Calculated properties

When Sc3ZrC3O (Pm-3m) (spin-orbit: if heavy) is calculated with isotropic Eliashberg theory in r2SCAN, the isotropic Eliashberg Tc (r2SCAN, SOC-corrected where applicable) is 2.2 K.

We ran r²SCAN on Cu2MgSiSe4 (Pmn21) and found that its net spin moment is 0.00 Bohr magnetons per atom.

When Ir2TaScSb2 (No. 122) is calculated with r²SCAN, the D_calc is 11.64 g/cm3, the energy above the convex hull of competing phases is -113 meV per atom and the cohesive energy is 6.13 eV per atom.

When Cu2Ga3AsSe2S2 (I-4m2) (bands: hse06, direction: fastest, kelvin: 300, field: 100, length: 50) is calculated with ensemble Monte Carlo (on r2SCAN's valleys corrected by HSE06), the mean electron velocity over the first 50 nm of travel (E = 100 kV/cm) is 3.57 10⁷ cm/s and the MC-simulated electron mobility μn along the applied field is 2400 cm² V⁻¹ s⁻¹.